- NiAu2 in I4/mmm, Pd substituting for Au, 1 in 18: PBEsol N(E) within ~0.4 eV of E_F 1.289 states/eV per atom, maximum spin magnetic moment on a single atom 0.109 μ_B